{"formula": "Ruddlesden–Popper Nd2Ti2O5S2", "xc": "HSE06", "remark": "4f levels left out", "theoretical E_gap [eV]": 2.0}